Simulation summary

Compound  Symmetry  System  Method  Remark  Result
KAlS₂  No. 15  -  HSE06 hybrid DFT  -  strong-absorption edge at α = 10 × 10⁴ cm⁻¹ 5.606 eV; spectral reflectance at 589 nm 9.569 %; real part of the complex refractive index at 589 nm 1.896; imaginary part of the refractive index at 589 nm 0.000; real part of the complex refractive index at 193 nm 2.728; imaginary part of the refractive index at 193 nm 0.595
W2S3Te  C2/m  sheet, 1 layer  r²SCAN+D3(BJ)  doubtful  CBM depth below vacuum 4.3 eV